adsorbed O2 on a ruthenium (10-15) surface already covered with 1.8 ethylbenzene molecules per square nanometer, 1.69 nm² cell, PhEt: ethylbenzene / optB88-vdW//rev-vdW-DF2 (remark: the same calculation in rev-vdW-DF2 missed its lab check on clean surfaces; an adsorbed state may be short-lived; only a state on top of the layer, and a chemisorbed one may have been missed; it may split as it lands) / chemisorption or physisorption energy (negative if bound) -0.37 eV
NH2 adsorbed at the bare (100) facet of ZrN, molecular adsorption, coverage 0.73 nm⁻² / vdW-DF2 (remark: the same calculation in r2SCAN+rVV10 missed its lab check) / E_slab+ads − E_slab − E_ads,free -3.40 eV
SiMe3(NHSiMe3) adsorbed on hydroxylated monoclinic HfO2(-111), with 2.3 terminal OH, 2.3 bridging OH and 2.3 H2O per nm², molecular adsorption, coverage 0.76 nm⁻² / RPBE-D3//r2SCAN+rVV10 (remark: not checked against measurements) / E_slab+ads − E_slab − E_ads,free -0.96 eV
SiH3N(CH3)2 adsorbate on the Si-terminated (011) surface of PtSi (axis setting b < a < c) precovered with 17.7 Pt atoms per nm², simulation cell of 1.58 nm² in the surface plane / rev-vdW-DF2 (remark: this method missed its lab check on clean surfaces; an adsorbed state may be short-lived; it may split as it lands) / chemisorption or physisorption energy (negative if bound) -1.28 eV / adsorption energy difference from the bare surface (positive if weaker) 0.10 eV